compound & case & theory & shortest Ni–W interatomic distance [Å] & Bader charge of the Ni solute [e] & Δδn (normal expansion, relative to clean GB) [Å] \\
\hline
Ni at the Σ9 (114)[1-10] symmetric tilt grain boundary in bcc W & substituting for W, 1.17 solute atoms per nm² & DFT-r2SCAN & 2.47 & -0.70 & -0.10 \\